First-principles data

hybrid DFT (HSE06) run on Ta2MoN3 (R32, no. 155), -1% uniaxial strain parallel to [0001] finished: atomic volume = 10 Å3/atom
hybrid DFT (HSE06) run on CdInAsS (R3m, no. 160), -0.75% uniaxial strain parallel to [0001] finished: atomic volume = 27 Å3/atom
HISS+SOC run on SrPdAu4 (F-43m, no. 216) finished: atomic volume = 20 Å3/atom
DFT (r2SCAN) run on BeCd2SeTe2 (Imm2, no. 44) finished: atomic volume = 29 Å3/atom
hybrid DFT (HSE06) run on Ni6Zn2C (Fm-3m) finished: atomic volume = 11 Å3/atom
hybrid DFT (HSE06) run on BaZrAs2O8 (P-3m1, no. 164) finished: atomic volume = 16 Å3/atom
r2SCAN+D3(BJ)-ATM run on ordered Sr2Se0.5S2.5 (Cm, no. 8) finished: atomic volume = 26 Å3/atom
DFT-PBEsol run on CuAlGaS3Br (Cm, no. 8) finished: atomic volume = 21 Å3/atom
DFT (LDA) run on PdAuIn2 (P-3m1) finished: atomic volume = 20 Å3/atom
DFT (LDA) run on ScPtCoIn (F-43m) finished: atomic volume = 16 Å3/atom
DFT (r2SCAN) run on Ba2CoGa (R3m), -0.5% uniaxial strain along [11-20] finished: atomic volume = 36 Å3/atom
DFT (r2SCAN) run on HfMoCN (Pmn21, no. 31) finished: atomic volume = 11 Å3/atom